gas-phase reaction SiMe(OMe)3 → SiHMe(OMe)2 + HCHO / transition-state theory on r2SCAN-D4//PBE0-D3(BJ) (remark: not checked against measurements) / log10[k∞(200 °C)/s⁻¹] -19.4 / log10[k∞(300 °C)/s⁻¹] -13.8 / log10[k∞(400 °C)/s⁻¹] -9.8
isolated neutral Sc–Ni atom pair, energies in the center-of-mass system, collision at zero impact parameter, lowest state found / scalar-relativistic r2SCAN (remark: not checked against measurements) / distance of closest approach at 1000 eV 0.510 angstrom / distance of closest approach at 3000 eV 0.3442 angstrom